DFT results

formula  symmetry  theory  result
Sr2LaZn3  Cmmm  r²SCAN  Sr 4d PDOS at E_F (states/eV/Sr atom) 0.62; La 5d PDOS at E_F (states/eV/La atom) 1.20; La 4f PDOS at E_F (states/eV/La atom) 0.16; Zn 3d PDOS at E_F (states/eV/Zn atom) 0.007
In(SeO3)(OH)  P-1  r²SCAN  bulk modulus 42 GPa
NiMn2Cl6  C2/m  r2SCAN+U+rVV10  ⟨q_Bader⟩(Ni) 1.17 e; ⟨q_Bader⟩(Mn) 1.45 e; ⟨q_Bader⟩(Cl) -0.68 e
TlCuPdF5  Imma  r2SCAN+U  Pd 4d orbital occupancy per atom 8.4; barycentre of the filled part of the Pd 4d band referenced to the valence band edge E_v -2.32 eV; F 2p orbital occupancy per atom 5.6; barycentre of the filled part of the F 2p band referenced to the valence band edge E_v -5.19 eV
nickel(II) niobate  P321  r2SCAN+U  d_NN(Nb–O) 1.86 angstrom; d_NN(Ni–O) 2.02 angstrom
LaRhPtAl5  Imm2  r²SCAN  plasma frequency 4.75 eV; √⟨v_F²⟩ 6.99 ×10⁵ m/s; product of electrical resistivity ρ and carrier mean free path λ 16.5 ×10⁻¹⁶ Ω m²; minimum unscreened plasma frequency 3.89 eV; ω_p,max 5.26 eV; ρ_0λ along the best axis 13.4 ×10⁻¹⁶ Ω m²
K3Sb2(NO3)2F7  C2/m  r²SCAN  density 3.42 g/cc
Tl2TeO2F4  C2/m  r2SCAN+rVV10  Tl 6s orbital occupancy per atom 1.9; barycentre of the filled part of the Tl 6s band referenced to the valence band edge E_v -2.29 eV; Tl 6p orbital occupancy per atom 0.5; barycentre of the filled part of the Tl 6p band referenced to the valence band edge E_v -3.42 eV; Te 5s orbital occupancy per atom 0.7; barycentre of the filled part of the Te 5s band referenced to the valence band edge E_v -9.83 eV